DFT results

formula, space group, system, method, remark, result
RhTiS₃, No. 143, -, r2SCAN+rVV10, -, density 4.91 g/cm³; energy above competing phases 36 meV/atom; cohesive energy 5.13 eV/atom; states at Fermi level 0.45 per eV per atom
ZrTi3CrMn3Fe4, Pm, -, r²SCAN, -, volume 14.1 Å³/atom
VCr₄Sb₅, No. 194, -, r²SCAN, -, net magnetic moment 0.00 μB/atom
Ga₂Te, No. 6, -, r2SCAN+rVV10, -, density 5.60 g/cm³; energy above competing phases 178 meV/atom; cohesive energy 2.96 eV/atom; states at Fermi level 0.35 per eV per atom
Sr₄CuO₅, No. 71, -, r²SCAN, -, density 5.26 g/cm³; energy above competing phases 10 meV/atom; cohesive energy 5.10 eV/atom
HfTi₃O₅, No. 5, -, r2SCAN+U, the magnetic order is undecided, largest atomic moment 1.05 μB; magnetisation 0.07 T; size of the spin polarisation at Fermi level 36 %
NiSiO₃, No. 189, spin-restricted, r2SCAN+U+rVV10, -, theoretical least direct gap 2.45 eV
Y₄B, No. 10, -, r²SCAN, the magnetic order is undecided, largest atomic moment 0.45 μB; magnetisation 0.15 T; size of the spin polarisation at Fermi level 8 %; lead of parallel spins over the best other order -1 meV per magnetic atom